Task: estimate the r²SCAN result for MgIrSb [F-43m].
Answer: bulk modulus B_0 122 GPa

Task: estimate the r²SCAN result for AgBSe2 [I-42d].
Answer: density-of-states mass of conduction electrons 0.38 m0, electron effective density of states (Nc) at 300 K 5.9e+18 per cm³, energy difference between the first and second conduction bands 0.00 eV, effective hole mass 0.74 m0, hole DOS effective mass 1.9 m0 and effective valence band density of states (300 K) 6.7e+19 per cm³